DFT results

We ran GGA-PBE on the (001) surface of rock-salt ZrN in Fm-3m (4.6 Å film) and found that its mean density of states in a window of roughly ±0.2 eV centred on EF is 0.435 states/eV per atom. We ran PBE+D3(BJ) on an ultrathin sheet of ordered AlTe0.5Se0.5 in R3m, No. 160 (4-layer) and found that its cleaving energy is 0.3 J m-2. When the neutral point defect Cu_i in In2GeSiO7 in Cm, No. 8 (vs. pure elements, 33 atoms/cell) is calculated with SevenNet-l3i5 (machine-learned potential), the defect formation enthalpy ΔHf is 2.4 eV. We ran LDA on Si4C in R3m, No. 160 and found that its mean density of states in a window of roughly ±0.2 eV centred on EF is 0.111 states/eV per atom. We ran AM05 on the neutral point defect V_N (site 2 of 4) in Sc3Al2GaN6 in R3, No. 146 (24-site supercell) (remark: doubtful: the moment doesn't fit the electron count, so bands are partly filled on this k-mesh) and found that its net μ_spin per cell is 0.878 μB and its max. atomic spin moment ms is 0.131 μB. When the Ti3MoN2 (010) surface in Imm2, No. 44 (6.2 Å thin film) is calculated with PET-MAD-S 1.6 (machine-learned potential), the surface energy σ is 2.3 J m-2. We ran GGA-PBE on the TiTaSi4 (010) surface in P21/m, No. 11 (5.4 Å thin film) and found that its work function φ is 4.5 eV. We ran mBJ on the neutral point defect V_S in Y2ZnS4 in Fd-3m, No. 227 (28-site supercell) and found that its computed largest energy gap near the Fermi level is 1.307 eV and its computed occupied-unoccupied gap is 1.307 eV. We ran GGA-PBEsol on EuIn2Bi2 in P-3m1 and found that its net spin moment is 1.4 μB/atom. We ran PBE+D3(BJ) on the ordered CaCl1.5Br0.5 (11-20) surface in P-6m2, No. 187 (9.4 Å thin film) and found that its electron affinity (EA) is 1.9 eV. When ordered Hf0.5Ti0.5O2 in P21/m, No. 11 is calculated with RPBE, the mean atomic volume is 11 Å³/atom. When an ultrathin sheet of hexagonal molybdenum(IV) telluride (2-layer) is calculated with rev-vdW-DF2 (remark: doubtful), the reciprocal of the direction-averaged inverse hole effective mass is 7.077 m_e. We ran GGA-PBE on a (001) film of NiSi (about 11 Å thick, with Pt for the outermost Ni) and found that its computed bandgap energy is 0.0 eV. We ran LAK on Be4SeS3 in P-43m and found that its ΔEf is -1.1 eV/atom. We ran AM05 on B substituting for C in TiTaC2 in R-3m (1 in 14) and found that its mean density of states in a window of roughly ±0.4 eV centred on EF is 0.288 states/eV per atom. We ran r²SCAN+D3(BJ) on B2SbAs in P-4m2 and found that its bulk modulus K is 123 GPa.